Q: What does r2SCAN give for the (110) surface of TiCo2Mn in Fm-3m (6.0 Å film) (remark: doubtful)?
A: The mean density of states in a window of roughly ±0.2 eV centred on E_F is 0.651 states/eV per atom, the spin polarization near E_F is -17.16 % and the maximum spin magnetic moment on a single atom is 3.623 Bohr magnetons.

Q: What does optB86b-vdW give for the (010) surface of Zr2CSi in Pmc21 (15.1 Å film)?
A: The mean density of states in a window of roughly ±0.2 eV centred on E_F is 0.403 states/eV per atom.